Simulation summary

compound	space group	case	theory	work function [eV]
Na$_7$Cd$_2$	P$\bar{3}$m1, #164	(01$\bar{1}$1) slab	r2SCAN+rVV10	2.61